| compound | space group | system | theory | result |
|---|---|---|---|---|
| Si2C3 | C2/m, no. 12 | uniaxially strained by +2% along [100] | GLLB-SC | calculated Eg 1.81 eV |
| TlBiS2 | R3m, no. 160 | - | DFT-r2SCAN | Voigt–Reuss–Hill shear modulus 18.24 GPa; aggregate Young's modulus Y (VRH) 47.31 GPa; C11 70.60 GPa; C12 28.08 GPa; C13 23.56 GPa |